Simulation summary

Cl in place of Al at the Σ = 7 (321) symmetric tilt grain boundary (tilt axis [-111]) in CsCl-type NiAl, Al substitutional site, 0.2 Å off the boundary plane, 1 solute/0.92 nm²
functional: DFT (r2SCAN)
remark: not checked against measurements; the solute relaxes over 1 Å off that site
impurity segregation energy with respect to a substitutional lattice site in bulk NiAl (negative if bound): -1.33 eV

clean Si(001)-(2×1) surface, reaction SiH4(g) → SiH3* + H* (dissociative adsorption) at facing atoms of two dimer rows (bare Si and bare Si), 2.36 nm² cell
functional: rev-vdW-DF2//r2SCAN+rVV10
remark: r2SCAN+rVV10 missed its lab check on barriers; a state with two lone dangling bonds may have a lower, spin-polarized form
forward reaction barrier from the adsorbed state: 0.04 eV
relative energy of the transition state (zero = separated reactants): -0.34 eV
reverse activation energy: 1.30 eV
overall reaction barrier, maximum energy rise from any state to a subsequent state: 0.04 eV

loss of one H atom from adsorbed BH2 to the Ir(111) surface, leaving BH* and H*
functional: harmonic transition-state theory on rev-vdW-DF2
remark: this method missed its lab check on barriers
log10 k_fwd (s⁻¹) at 200 °C: 13.0
log10 k_fwd (s⁻¹) at 300 °C: 13.0
log10 k_fwd (s⁻¹) at 400 °C: 13.1
lg(k_rev/s⁻¹) at 300 °C, site-normalised, unit coverages: 9.0

amorphous InGaZnO4 of low density (4.75 g/cm³), hydroxyl's H at an O vacancy holding two H (charge +2)
functional: LAK on r2SCAN geometries
remark: such values missed their lab check, which had only other elements; a learned potential made the glass; some sites include a lasting rearrangement of the glass
²H C_Q magnitude (mean of 8 sites): 0.276 MHz
lowest absolute value of C_Q(²H) across 8 sites: 0.184 MHz
max abs(C_Q) for ²H over 8 sites: 0.307 MHz
spread (1 s.d.) in the absolute value of the nuclear quadrupole coupling constant C_Q of ²H among 8 sites: 0.041 MHz